## MgCd2O3 in Immm, No. 71
PBEsol results
mean atomic volume: 11.9 Å³/atom

## Na3AgCl3Br in Pm-3m
r2SCAN0 results
mean atomic volume: 22.7 Å³/atom